{"formula": "bare Ta(110) substrate", "case": "ordered monolayer of the alkyne C20H38 (R-C≡CH → RCC* + ½ H2, R = octadecyl), 3.72 molecules per nm², 2 per cell", "xc": "BEEF-vdW on rev-vdW-DF2 geometries", "remark": "this kind of calculation missed its lab check; such changes were mostly too negative", "WF shift vs. uncoated substrate [eV]": -0.91}
{"formula": "bare Al(111)", "case": "ordered monolayer of the thiol C10H5F17S (R-SH → RS* + ½ H2, R = 1H,1H,2H,2H-perfluorodecyl), 2.42 molecules per nm², 1 per cell", "xc": "rev-vdW-DF2", "remark": "this kind of calculation missed its lab check; such changes were mostly too negative; a thicker slab binds a little more weakly", "WF shift vs. uncoated substrate [eV]": 0.13}
{"formula": "adsorbate-free monoclinic ZrO2(-111) surface", "case": "ordered monolayer of the phosphonic acid C11H25O4P (R-PO(OH)2 → RPO3H* + H*, R = 11-hydroxyundecyl, H* on a surface anion), 4.51 molecules per nm², 2 per cell", "xc": "optB88-vdW on rev-vdW-DF2 geometries", "remark": "this kind of calculation missed its lab check; such changes were mostly too negative; a proton has passed between the heads, so the equation gives their average form", "work function change upon coating (vacuum level shift, no band bending) [eV]": -0.80}